DFT results

With r2SCAN+rVV10, we obtain for the band of the antisymmetric C-H stretch of CH3 bonded to O (6 modes per cell) at the reacting site before the step O-Hf(OMe)3* → O-HfH(OMe)2* + H2C=O (earlier: Hf(OMe)4 monomer binds at O-H and loses OMe as MeOH) on (101) surface of α-cristobalite SiO2 with 4.9 Q³ silanols/nm² (1.6 nm² cell) (remark: such values missed their lab check in r2SCAN+rVV10) a ν̃_harm of the band's lowest-wavenumber component of 3053 cm^-1 and a harmonic wavenumber of the highest mode in the band of 3075 cm^-1.